## GaAl2CrO6 (Cm)
r2SCAN+U results
net magnetic moment μ: 0.00 μB per atom

## Nb2I5Br3 (P1)
r2SCAN+rVV10 results
net magnetic moment μ: 0.00 μB per atom

## AuScSi (F-43m, cubic)
DFT (r2SCAN) results
net magnetic moment μ: 0.00 μB per atom

## YbAuAs (P63/mmc)
DFT (r2SCAN) results
net magnetic moment μ: 0.00 μB per atom

## β-Al2Ca3N4
DFT-PBE results
net magnetic moment μ: 0.00 μB per atom

## Hf2LiO8Re (P2/c, monoclinic)
r2SCANh results
net magnetic moment μ: 0.00 μB per atom

## LuO6PbSbSr (R3, rhombohedral)
DFT (r2SCAN) results
net magnetic moment μ: 0.00 μB per atom

## BC2N (Amm2)
DFT-PBE results
net magnetic moment μ: 0.00 μB per atom